DFT results

Formula & Space group & Case & Theory & Mean transverse strain [%] \\
\hline
trigonal CdZnSe$_{2}$ & P3m1 & -3% uniaxial strain along [1-100] & DFT (PBEsol) & 0.992 \\